Task: estimate the r²SCAN result for NiAs-type niobium monosulfide (space group P63/mmc, hexagonal).
Answer: E_f -1.1 eV atom⁻¹

Q: What does r²SCAN give for As1 Mg1 P1 Sn1 (space group I212121, orthorhombic)?
A: The magnetic moment is 0.0 μB/atom.

Q: What does r²SCAN give for B2 Ni5 Pr1 (space group Immm, orthorhombic) (remark: 4f moments left out)?
A: The magnetic moment is 0.0 μB/atom.

Q: What does r²SCAN give for Ag1 C2 Ga1 Ti4 (space group P-6m2, hexagonal) (remark: metallic, and in good metals electrons carry most of the heat)?
A: The Debye-averaged speed of sound is 4.01 km s⁻¹, the highest acoustic velocity v_max over all propagation directions is 7.18 km s⁻¹, the minimum sound velocity over all directions is 2.84 km s⁻¹, the longitudinal acoustic impedance of the polycrystalline aggregate is 38.0 MRayl and the minimum lattice thermal conductivity at 300 K (Cahill model) is 1.12 W m-1 K-1.

Q: What does r²SCAN give for HfZr2Mn8Al (space group Cm)?
A: The E_f is -0.2 eV atom⁻¹.

Q: What does r²SCAN give for the (111) B1 Ni1 Rh2 Y1 surface (space group P4/mmm, tetragonal) (spin-unpolarized)?
A: The work function Φ is 4.4 eV.

Task: estimate the r²SCAN+rVV10 result for the (100) mullite-type YMn2O5 surface.
Answer: IP 5.1 eV

Q: What does HSE give for Hg1 Mg1 Se4 Zn2 (space group I-42m, tetragonal)?
A: The calculated Eg^dir is 1.98 eV and the calculated E_gap with SO coupling is 1.85 eV.